| Crystal | Case | Functional | Remark | Result |
|---|---|---|---|---|
| surface step HfBr₂* + H* → HfBr* + HBr* on the Hf/N-terminated (100) face of HfN | - | r2SCAN+rVV10//rev-vdW-DF2 | the same calculation in rev-vdW-DF2 missed its lab check; a lower path, on which other bonds change too, may exist; freeing the products takes more than this barrier; a reactant or product has no intact minimum | transition-state energy relative to the separately adsorbed reactants 3.77 eV |
| F interstitial in amorphous In-Ga-O (In:Ga = 3:1) | mean over sites | DD-PBE0 + transition-state theory with r2SCAN prefactors | a learned potential made the glass; not checked against measurements; a lower hop is often missed; one hop doesn't show how mobile it is | lg of the lowest-barrier F migration-hop rate in s⁻¹, charge -1, at 100 °C 0.1; lg of the lowest-barrier F migration-hop rate in s⁻¹, charge -1, at 250 °C 3.7; lg of the lowest-barrier F migration-hop rate in s⁻¹, charge -1, at 400 °C 5.7 |